Calculated properties

compound & space group & system & functional & d(Al–As) of the most stretched bond at shear strain γ = 0% [angstrom] & d(Al–As) of the most stretched bond at shear strain γ = 1.4% [angstrom] & d(Al–As) of the most stretched bond at shear strain γ = 3.5% [angstrom] & d(Al–As) of the most stretched bond at shear strain γ = 7% [angstrom] & d(Al–As) of the most stretched bond at shear strain γ = 10.5% [angstrom] & d(Al–As) of the most stretched bond at shear strain γ = 14% [angstrom] \\
\hline
AlAs & F$\bar{4}$3m, cubic & under a constant hydrostatic pressure of 8 GPa, in shear on (111) along [11-2], other stresses relaxed, stress and strain counted from the hydrostatic state & DFT-r2SCAN & 2.387 & 2.388 & 2.391 & 2.395 & 2.399 & 2.402 \\